Calculated properties

monoclinic HfO2 [P21/c], C on O's site next to F on O's site
functional: r2SCAN meta-GGA
remark: C_O–F_O(+5) may not be converged
binding energy E_b (C_O•••• + F_O• -> (C_O-F_O)•••••, isolated defects minus complex): -0.89 eV

α-Al2O3 [R-3c, #167], carbon dopant on an aluminum site adjacent to a zirconium dopant on an aluminum site
functional: r2SCAN meta-GGA
binding energy E_b (C_Al• + Zr_Al• -> (C_Al-Zr_Al)••, isolated defects minus complex): 0.64 eV